DFT results

- Se at the Σ5 (210)[001] symmetric tilt grain boundary in fcc Cu, one solute atom per 0.86 nm²: DFT (r2SCAN) (remark: not checked against measurements) energy change on moving the solute from a substitutional site in bulk Cu to the free-surface site where cleavage leaves it -2.58 eV